Simulation summary

Within PBEsol, KRbCo2O3 (space group R-3m) (remark: not the ground state) is found to have a volume per atom of 23.0 Å³ per atom.